DFT results

## Zn₂Rb₅FrO₅ (space group No. 8)
r²SCAN results
mean atomic volume: 22.7 Å³ per atom

## MoW₃Te₂Se₂S₄ (space group No. 156)
r2SCAN+rVV10 results
mean atomic volume: 20.4 Å³ per atom

## Pr2ZrSe5 (space group Pnma)
r²SCAN results
mean atomic volume: 25.0 Å³ per atom

## HgYKSe₃ (space group No. 63)
r2SCAN+rVV10 results
mean atomic volume: 28.0 Å³ per atom

## Mo₂TaTi₂ (space group No. 166)
r²SCAN results
mean atomic volume: 16.4 Å³ per atom

## Y5RuPd2 (space group Pbam)
r²SCAN results
mean atomic volume: 24.7 Å³ per atom

## NaPHSe₃ (space group No. 12)
r²SCAN results
mean atomic volume: 23.1 Å³ per atom

## Au₂IrCoLa₈ (space group No. 10)
r²SCAN results
mean atomic volume: 31.7 Å³ per atom

## Ni₂Ti₄Zr (space group No. 65)
r²SCAN results
mean atomic volume: 16.3 Å³ per atom

## SnTiScC (space group No. 186)
r²SCAN results
mean atomic volume: 16.4 Å³ per atom

## ScNiLaS₃ (space group No. 11)
r²SCAN results
mean atomic volume: 19.8 Å³ per atom

## SnPb₄Se₅ (space group No. 166)
r2SCAN+rVV10 results
mean atomic volume: 28.5 Å³ per atom

## Pt₂Pd₆Zr (space group No. 136)
r²SCAN results
mean atomic volume: 15.5 Å³ per atom

## Sr2Au3Ga4Si2 (space group Cmmm)
r²SCAN results
mean atomic volume: 21.0 Å³ per atom

## PuBiK₂O₆ (space group No. 225)
r²SCAN results
mean atomic volume: 15.9 Å³ per atom

## Ru₃HfSc₂Ge₃ (space group No. 38)
r²SCAN results
mean atomic volume: 16.2 Å³ per atom